Computed values

Task: estimate the MACE-MPA-0 (machine-learned potential) result for V_{Se}⁰ in La₂PtSe (space group P6₃/mmc) (relative to the pure elements, supercell of 32 atoms).
Answer: ΔEf 4.0 eV

Task: estimate the r2SCAN result for V_{S}⁰ in Sc₃Sb₂S (space group P3̄m1) (relative to the pure elements, supercell of 24 atoms).
Answer: ΔEf 4.9 eV

Q: What does MS1 give for V_{Fe}⁰ in Fe₄AlSi₃ (space group P4/mmm) (relative to the pure elements, supercell of 32 atoms) (remark: doubtful: it includes the strain energy of another functional's geometry)?
A: The ΔEf is 2.3 eV.

Task: estimate the N12 result for Irᵢ⁰ in Sc₂Ir₅P₂ (space group P4/mmm) (relative to the pure elements, supercell of 36 atoms) (remark: doubtful: it includes the strain energy of another functional's geometry).
Answer: ΔEf 3.3 eV